Calculated properties

Within transition-state theory on ωB97M-V//r²SCAN+rVV10, the reaction Si-H* + MoO2Cl2 → Si-Cl* + MoHO2Cl on H-terminated 4H-SiC(0001) (one H per surface Si atom) (0.98 nm² cell, gas at 10 Pa) (remark: r2SCAN+rVV10 missed its lab check on sticking probabilities; on the hexagonally stacked one of this polytype's two terraces; with estimated vibrations) is found to have a log10 of the net rate per site in s⁻¹ at 150 °C, ignoring competing reactions of -16.6, a log10 of the net rate per site in s⁻¹ at 250 °C, ignoring competing reactions of -13.6, a log10 of the net rate per site in s⁻¹ at 350 °C, ignoring competing reactions of -11.5 and a log10 of the net rate per site in s⁻¹ at 450 °C, ignoring competing reactions of -10.0. The reaction [C2H3O2]* + HfCp(OMe)3 → OMe* + [C2H3O2]Hf(C5H5)(OMe)2* (HfCp(OMe)3 = (cyclopentadienyl)trimethoxohafnium) at a full inhibitor layer of acetic acid (bound by AcOH → C2H3O2* + ½ H2; 7.4 per nm²) on clean (110) surface of tungsten (1.48 nm² cell, gas at 10 Pa) was studied in transition-state theory on rev-vdW-DF2//r²SCAN+rVV10 (remark: not checked against measurements; from a constrained structure, not a true saddle; the final products' energy is unknown; with estimated vibrations), where its log10 of the net rate per site in s⁻¹ at 150 °C, ignoring competing reactions equals -65.4, its log10 of the net rate per site in s⁻¹ at 250 °C, ignoring competing reactions equals -54.3 and its log10 of the net rate per site in s⁻¹ at 350 °C, ignoring competing reactions equals -46.8. The reaction Ru(tmm)(CO)3 → Ru(tmm)(CO)2* + CO (Ru(tmm)(CO)3 = tricarbonyl(trimethylenemethane)ruthenium) at a full inhibitor layer of (dimethylamino)trimethylsilane (bound by SiMe3(NMe2) + H* → SiC3H9* + C2H7N; 3.4 per nm²) on amorphous InGaZnO4 with 6.9 OH per nm² (1.16 nm² cell, gas at 10 Pa) was studied in transition-state theory on rev-vdW-DF2//r²SCAN+rVV10 (remark: not checked against measurements; a structure isn't fully relaxed; from a constrained structure, not a true saddle; one patch of a glass that a learned potential made; the final products' energy is unknown; the slab has a lower form; with estimated vibrations), where its log10 of the net rate per site in s⁻¹ at 150 °C, ignoring competing reactions equals -43.9, its log10 of the net rate per site in s⁻¹ at 250 °C, ignoring competing reactions equals -35.6 and its log10 of the net rate per site in s⁻¹ at 350 °C, ignoring competing reactions equals -30.0. The reaction [C2H3O2]* + Mo(PhEt)2 → [C2H3O2]Mo(PhEt)* + PhEt (Mo(PhEt)2 = bis(ethylbenzene)molybdenum) at a full inhibitor layer of acetic acid (bound by AcOH + NH2* → C2H3O2* + NH3; 4.3 per nm²), less one molecule per cell, on amorphous Si3N4 surface with 4.3 NH2 nm⁻² and 4.3 NH nm⁻² (1.16 nm² cell, gas at 10 Pa) was studied in transition-state theory on optB88-vdW//r²SCAN+rVV10 (remark: not checked against measurements; from a constrained structure, not a true saddle; its edge-sharing tetrahedra may be unusually reactive; one patch of a glass that a learned potential made; the constraint may raise the top; the slab has a lower form; with estimated vibrations), where its log10 of the net rate per site in s⁻¹ at 150 °C, ignoring competing reactions equals -10.1, its log10 of the net rate per site in s⁻¹ at 250 °C, ignoring competing reactions equals -8.3 and its log10 of the net rate per site in s⁻¹ at 350 °C, ignoring competing reactions equals -7.5.